Calculated properties

* Cu₂CdSiTeSe₃ [#8]: AMSET without the carriers' screening of phonons (r2SCAN's bands fitted to HSE06's, with spin-orbit coupling) polar optical phonon (POP) fraction of intrinsic hole scattering at 300 K 97 %, p-type power factor anisotropy at 300 K (AMSET, best-axis peak over worst-axis value at the same doping) 2.2, p-type PF_max (AMSET, best axis, 300 K) 17.9 μW/(cm K²), p-type conductivity at p = 10¹⁹ cm⁻³ and 300 K (AMSET) 82 S/cm, AMSET-calculated mobility at 300 K for a hole concentration of 10¹⁹ cm⁻³ 51 cm²/Vs